Calculated properties

Calculations on Nb diffusion along the coincidence interface of Rh(111) with Ti-terminated TiN(111) (matched at 16:13 surface cells, rotated by 13.9°, TiN strained by -0.4% and -0.4%) with RPBE (remark: the same calculation in r2SCAN missed its lab check; an idealized interface; metastable, as the host can rebuild around the defect) yield a migration energy of the substitutional niobium–rhodium vacancy complex along [-101] of 1.87 eV and a migration energy of the substitutional niobium–rhodium vacancy complex along [1-21] of 1.87 eV.